Calculated properties

At the PBEsol level, Al on the Zn site (12-fold site) in YPd4Zn8 intermetallic [C2/m] (1 in every 16 substituted) shows a substitution energy of -0.57 eV.

According to GAM, a neutral Si vacancy in Ta5Si3N [P6_3/mcm] (36-atom cell, μi = μi(pure element)) (remark: doubtful: it includes the strain energy of another functional's geometry) has a formation energy of 4.77 eV.

According to PET-OMat-S (machine-learned potential), Sc5As3Se3 [Pmm2] has a shear modulus (Hill average) of 4.87 GPa, a Young's modulus (Hill average) of 13.70 GPa, a highest zone-centre vibration of the computed cell of 312.2 cm⁻¹, a Poisson's ratio (Hill average) of 0.407, a longitudinal speed of sound in a polycrystal of 3.019 km/s and a transverse speed of sound in a polycrystal of 1.194 km/s.

According to optB88-vdW, a neutral Rh vacancy (5-fold site) in rhodium germanide (Rh5Ge7) [I4mm] (supercell of 36 atoms, under germanium-rich conditions) (remark: doubtful: it includes the strain energy of another functional's geometry) has a formation energy of 1.49 eV.

According to r2SCAN+D3(BJ), TaVSn2Se8 [P-1] has a magnetic moment of 0.15 μB per atom.

According to HISS, gadolinium manganese silicide (GdMnSi) [P4/nmm] has a density of states within about 0.4 eV of the Fermi level of 0.431 states/eV per atom, a spin polarisation near the Fermi level of -23.97 % and a largest spin moment on one atom of 7.356 μB.

At the PBEsol level, a (110) slab of barium iron bismuth oxide (Ba2FeBiO6) [Fm-3m] (8.7 Å thin film) (remark: not the ground state) shows a magnetic moment of 0.37 μB per atom.

According to r2SCAN, a (101) slab of sodium palladium hydride (Na2PdH4) [I4/mmm] (12.3 Å thin film) has an electron affinity of 2.32 eV.

According to HSE06, BaCaRuAlO6 [F-43m] (remark: not the ground state) has a bulk modulus of 185 GPa.

At the r2SCAN+SOC level, a (110) slab of Nb5V intermetallic [C2/m] (9.2 Å thin film) shows a density of states within about 0.2 eV of the Fermi level of 1.319 states/eV per atom.

According to r2SCAN, a film, in (11-20) orientation, of tungsten titanium vanadium carbide (WTi2VC4) (≈8-Å-thick layer) has a density of states within about 0.2 eV of the Fermi level of 0.368 states/eV per atom.

According to HSE12s, H on the N site in Hf2ZrCN2 [C2/m] (1 in every 10 substituted) has a density of states within about 0.4 eV of the Fermi level of 0.235 states/eV per atom.

At the LDA level, a (100) slab of lanthanum copper iridium germanide (LaCuIrGe2) [I-4m2] (8.3 Å thin film) shows a work function of 3.87 eV.

According to PBEsol, Y on the Ca site (8-fold site) in calcium iridium oxide (Ca4IrO6) [R-3c] (1 in every 16 substituted) has a net spin moment of the cell of 3 μB and a largest spin moment on one atom of 0.383 μB.

According to HSE06+D3, a 2D sheet of ordered SnS0.5Se1.5 [R-3m] (2 monolayers) has an electron affinity of 5.28 eV.

At the PBEsol level, lithium uranium nitride (Li2UN2) [P-3m1] shows a density of states within about 0.4 eV of the Fermi level of 0.842 states/eV per atom, a spin polarisation near the Fermi level of 50.65 % and a largest spin moment on one atom of 1.250 μB.